Computed values

Q: What does BEEF-vdW on rescaled rev-vdW-DF2 geometries give for Ir in place of one Mo atom 2.3 Å below the stepped Mo(321) surface (remark: the same calculation in rev-vdW-DF2 missed its lab check on pure metals)?
A: The substitution energy E_sub (Ir on the Mo site, elemental solid reference states) is 0.62 eV and the impurity segregation energy, E(this site) − E(same site type 4.0 Å deep) is 0.37 eV.

Q: What does LAK on r2SCAN geometries give for an O atom (bonded to 2 In and 1 Zn; to 1 In, 1 Ga and 1 Zn without the defect; 2.05 Å from the defect) at an O vacancy with one H 3.2 Å away (charge -1; as H on metal; the missing O was bonded to 1 In, 1 Ga and 1 Zn; the metals nearest to the vacant site are In at 1.7 Å, In at 2.0 Å, In at 2.3 Å, Zn at 2.3 Å and Zn at 3.7 Å) in a-In–Ga–Zn–O with cation ratio In:Ga:Zn = 5:1:6 (remark: such values missed their lab check; a learned potential made the glass; the structure isn't a minimum in HSE06; metals trap two of the electrons, and in HSE06 such forms are almost never as stable as charge +1)?
A: The oxygen-17 quadrupolar coupling C_Q is 3.55 MHz.

Q: What does r2SCAN give for germanium diffusion via vacancies in MoN (#62) (substituting for Mo, with an Mo vacancy partner, cell setting b < c < a) (remark: a structure wasn't relaxed in its final electronic state)?
A: The net Bader charge of the Ge atom in the transition state is 1.43 e, the m_Ge at the TS is 0 μB, the relaxation volume at the saddle point is 1.0 Å^3, the shortest Ge-N interatomic distance at the saddle point is 1.88 Å and the shortest Ge-Mo interatomic distance at the saddle point is 2.36 Å.

Q: What does r2SCAN give for an O atom (neighbours Zn at 2.02 Å (which has 4 O), In at 2.12 Å (5 O), In at 2.16 Å (5 O), Zn at 2.26 Å (4 O); 1.61 Å from the defect) at an O vacancy (charge +2; the missing O was bonded to 2 In and 2 Zn; nearest metals Zn at 2.1 Å, Zn at 2.2 Å, In at 2.3 Å, In at 2.8 Å and In at 3.3 Å) in amorphous indium zinc oxide with an atomic In:Zn ratio of 1:1 (remark: not checked against measurements; a learned potential made the glass; without the cell's charged background, about 0.2 eV higher per unit of positive charge; with the core hole its sign may differ)?
A: The ΔEB(O 1s, initial state) with respect to the pristine-film O average is 1.10 eV and the change in the atom's initial-state O 1s binding energy on introducing the defect is 1.06 eV.